Computed values

crystal  space group  system  functional  remark  result  measured
Mg2GeSiO6  R3  -  MACE-MPA-0+D3(BJ) (machine-learned potential)  -  shear modulus (Hill average) 112.8 GPa; Young's modulus (Hill average) 281.5 GPa; elastic constant C11 384.9 GPa; elastic constant C12 135.3 GPa; elastic constant C13 78.48 GPa; elastic constant C33 332.9 GPa  -
ordered HfSn0.5Ge0.5O4  Immm, orthorhombic  biaxial ε∥ = -0.8%, (001) plane  r²SCAN+rVV10  -  mean electron mass 0.38 m_e  -
CIn2Te  R3m, rhombohedral  biaxial ε∥ = +2%, (0001) plane  MACE-MPA-0 (machine-learned potential)  -  volume 26 Å³/atom  -
ordered Si0.5Sn0.5  F-43m, cubic  -  PET-OMat-S (machine-learned potential)  without LO-TO splitting  top optical phonon 337 cm-1  -
Mn7CdO12  Im-3  -  r2SCAN meta-GGA  -  largest spin moment on one atom 3.890 μB  -
wurtzite ZnS  P63mc  started as wurtzite  HSE06@PBE  -  calculated smallest direct gap 3.215 eV  band gap 3.91 eV (2H, 2 K, gap at Gamma)
GaAlNP  R3m  at 2.5 GPa  DFT (PBE)  -  lattice constant a 3.517 Å; lattice constant c 17.45 Å; density 3.778 g/cm³; mean distance to the nearest neighbour 2.037 Å; shortest distance from Ga to its first shell of neighbours 2.113 Å; longest distance from Ga to its first shell of neighbours 2.337 Å  -
W4SSe6Te  Cm  -  HSE06@PBE  -  calculated smallest direct gap 1.669 eV  -